First-principles data

| crystal | space group | case | method | remark | substitutional energy [eV] |
|---|---|---|---|---|---|
| AlAgBaH6 | F-43m, no. 216 | Zn at the Al position (ZnAl), 1 in every 4 substituted | TPSS | doubtful: it includes the strain energy of another functional's geometry | 1.72 |